Q: What does optB88-vdW give for monoclinic TiZrSe6 (Pm, no. 6) (remark: doubtful: the gap is so narrow that the bands may be crossed or inverted)?
A: The calculated bandgap energy is 0.04 eV.

Q: What does HISS give for monoclinic Bi4SSeTe4 (Pm, no. 6)?
A: The calculated bandgap energy is 1.32 eV.

Task: estimate the MN12-SX result for α-GeTe (R3m) (+1% uniaxial strain along [1-100]).
Answer: calculated bandgap energy 1.31 eV
In experiments on unstrained GeTe (R3m), the optical gap is 0.8 eV (crystalline, approximate absorption edge, probably Burstein-shifted above the true gap).

Q: What does HSEsol give for Hf2Zr2P (P-3m1)?
A: The calculated bandgap energy is 0.00 eV.

Q: What does DD-r2SCANH give for rhombohedral BiLuO3 (R3c, no. 161)?
A: The calculated bandgap energy is 4.91 eV.

Task: estimate the r2SCAN result for triclinic GaKCs3I5 (P1, no. 1).
Answer: calculated bandgap energy 3.64 eV

Task: estimate the SCAN+rVV10 result for tetragonal AlNaSiO4 (I-4, no. 82).
Answer: calculated bandgap energy 5.60 eV

Task: estimate the M08-SO result for triclinic CaC2N2SeS (P-1, no. 2).
Answer: calculated bandgap energy 6.38 eV

Task: estimate the mBEEF result for tetragonal In2HgSrGe (I4mm, no. 107) ((110)-plane biaxial strain: -2.4%).
Answer: calculated bandgap energy 0.00 eV

Q: What does GW (G₀W₀@LDA) give for 2H-AlAgO2?
A: The calculated bandgap energy is 2.80 eV.
As measured, AlAgO2 (orthorhombic β, Pna21) has a band gap of 2.95 eV.

Q: What does DSH give for MgZn2Se3 (Cmc21)?
A: The calculated bandgap energy is 3.51 eV.

Q: What does N12-SX give for cubic ZnCuTiMg (F-43m, no. 216)?
A: The calculated bandgap energy is 0.00 eV.

Task: estimate the HSE06 result for tetragonal ZnYPO (P4/nmm, no. 129).
Answer: calculated bandgap energy 2.06 eV

Task: estimate the SG4 result for tetragonal BiSbO4 (I4_1/a, no. 88).
Answer: calculated bandgap energy 2.22 eV

Q: What does AM05 give for tetragonal CuPtW (P4/nmm, no. 129) ((110)-plane biaxial strain: +2%)?
A: The calculated bandgap energy is 0.00 eV.

Q: What does HSE06 give for rhombohedral Hg2Li2PSb (R3m, no. 160) (cell parameters taken from Li2Cd2PSb)?
A: The calculated bandgap energy is 0.00 eV.